Task: estimate the optB88-vdW result for S2Se2TaW [P3m1] (+1.5% [11-20] uniaxial strain).
Answer: DOS near E_F (about ±0.2 eV) 0.435 states/eV per atom